HSE06 hybrid DFT gives interstitial O near the a-Al2O3/a-InGa3Zn2O8 interface (1.6 Å into the amorphous InGa3Zn2O8 from interface 2, bonded to 1 O at charge +2, bonded to 2 Ga + 1 Zn at charge -2) (remark: one site in one model; includes a wider rearrangement of the stack; this method missed its lab check) a transition level above valence band of amorphous InGa3Zn2O8 (0/-2) of 1.78 eV, a transition level below conduction band of amorphous InGa3Zn2O8 (0/-2) of 1.08 eV, a transition level above valence band of amorphous Al2O3 (0/-2) of 1.40 eV and a transition level below conduction band of amorphous Al2O3 (0/-2) of 4.04 eV.